DFT-r2SCAN run on ZnCd2MgTe4 (#6), at 4.5 GPa finished: computed bandgap = 1.75 eV
RPBE run on NbHfC2 (#123) finished: bulk modulus B0 = 262 GPa
DFT-PBE run on NiCo3Si8 (#65) finished: longest Ni bond length in the first coordination shell = 2.354 angstrom
DFT-PBE run on ordered Ta0.5Nb0.5N (#5), ε_[100] = -1.2%, uniaxial finished: strain energy = 3.183 meV/atom, σ (uniaxial, tension positive) = -7.491 GPa
PBE+D3(BJ) run on SnO2 (P63mc), +1.5% biaxial strain in the (0001) plane finished: unit cell dimension a = 3.280 angstrom, cell length c = 8.608 angstrom, crystallographic density Dx = 6.240 g/cm3, nearest-neighbor distance averaged over all atoms = 2.130 angstrom, min. Sn–1NN distance = 2.128 angstrom, longest Sn bond length in the first coordination shell = 2.136 angstrom; vs measured: unstrained SnO2 (tetragonal, P42/mnm): density = 7 g/cm³
GFN1-xTB (tight binding) run on CuAg3Cl2Br2 (#166), at 2 GPa finished: average volume per atom = 21.2 A^3/atom
LAK run on PdNi3GeSi3 (Pm) finished: DOS within ~0.2 eV of EF = 0.273 states/eV per atom
PET-MAD-S 1.6+D3(BJ) (machine-learned potential) run on SnSSe (#156), cell parameters taken from GeSSe finished: bulk modulus B0 = 73 GPa
DFT-PBE run on Sn7Ir5 (#107) finished: computed bandgap = 0.00 eV
PBEsol+D3(BJ) run on CdMgTe2 (P3m1) finished: computed minimum direct energy gap = 1.527 eV
vdW-DF-C09 run on Ga2SbCl (#187) finished: DOS within ~0.2 eV of EF = 0.254 states/eV per atom
DFT-PBEsol run on AgCu2Ni (#123), cell parameters taken from NiCu2Zn finished: net magnetization = 0.00 Bohr magnetons per atom
Vashishta (force field) run on 3C-SiC (F-43m) finished: energy relative to the R3m phase = -7.24 meV/atom
MACE-MPA-0 (machine-learned potential) run on Os4Cu3CaO12 (#204) finished: lowest zone-centre optic mode frequency (negative when imaginary) = 93.21 cm^-1
DFT-PBE run on FeScLa2O6 (#123), at 9 GPa finished: unit cell dimension a = 3.917 angstrom, cell length c = 7.743 angstrom, crystallographic density Dx = 6.634 g/cm3, nearest-neighbor distance averaged over all atoms = 2.077 angstrom, min. Fe–1NN distance = 1.853 angstrom, longest Fe bond length in the first coordination shell = 1.959 angstrom
DFT-PBE run on NiCo7Fe8 (#123), -1% biaxial strain parallel to (001) finished: DOS within ~0.4 eV of EF = 0.816 states/eV per atom, spin polarization around the Fermi energy = -60.56 %, largest atomic spin magnetic moment = 2.806 μB, average in-plane normal stress (+ tensile, − compressive) = -1.972 GPa